First-principles data

compound  case  method  bond length Mo–O(phosphoryl) [Å]  r(Mo-oxo) [Å]
MoO3(HPO4)²⁻ ion in water solution  tetrahedral, singlet, ligand bound by 1 phosphoryl O, protonated at phosphoryl O; ligand, in any protonation state: phosphate  B3LYP-D4/C-PCM with no outer waters  1.921  1.735